First-principles data

r²SCAN predicts that NbCrAl (space group Amm2) has a largest atomic magnetic moment of 2.66 μB, a volume magnetization μ0M of 0.00 T and a spin polarization ratio at the Fermi energy (absolute value) of 0.00 %. r²SCAN gives a Ba₄AsS₂(001) slab (space group Cmcm, #63) a surface energy per unit area of 0.39 J/m². r2SCAN+U predicts that MgVO₂ (space group R3̄m, #166) has an E_form of -2.59 eV per atom. r²SCAN predicts that the (110) surface of Ta3Nb2B6 (space group Amm2) has a surface energy per unit area of 3.10 J/m². r²SCAN gives MnCo₅Ga₆ (space group Immm, #71) a V/N of 12.1 Å3/atom. r²SCAN gives a beta-Nb₂N(112̄1) slab (space group P3̄1m, #162) a surface energy per unit area of 2.36 J/m². r²SCAN gives a (201̄) slab of gittinsite (CaZrSi₂O₇) a surface energy per unit area of 1.41 J/m². r²SCAN gives a Ba₂TiO₄(001) slab (space group I4/mmm, #139) a surface energy per unit area of 0.43 J/m².